{"compound": "Cu₃Ta", "space_group": "#123", "system": "in the FeCu₃ lattice", "method": "DFT (LDA)", "calculated band gap [eV]": 0.00}